| Crystal | Symmetry | Case | Theory | Remark | Surface energy [J m⁻²] |
|---|---|---|---|---|---|
| monoclinic SrV2O6 | No. 12 | (111) facet | r²SCAN+rVV10 | - | 0.5 |
| ZrIr2Zn | Fm-3m | (111) surface | r2SCAN meta-GGA | - | 2.6 |
| hexagonal Li4Pt3 | No. 191 | (10-11) facet | DFT (PBE) | perhaps lowered by a distortion | 0.8 |
| Th2Ru2Al | Immm | (011) surface | r2SCAN meta-GGA | - | 1.3 |
| rock-salt YSb | - | (100) facet | DFT (PBE) | - | 0.5 |
| Ba2Rh3Ga | R-3m | (10-11) surface, another cut | r2SCAN meta-GGA | - | 0.7 |
| orthorhombic DyNiGe2 | No. 63 | (001) facet, spin-paired calculation | r2SCAN meta-GGA | - | 1.1 |
| ThNH | Pnma | (201) surface | r²SCAN+rVV10 | - | 1.1 |
| cubic Li2PtSn | No. 216 | (111) facet | DFT (PBE) | - | 0.7 |
| monoclinic ZrSeS | No. 10 | (100) facet | r²SCAN+rVV10 | - | 0.3 |
| rhombohedral GaZrS2 | No. 166 | (0001) facet | r²SCAN+rVV10 | - | 0.2 |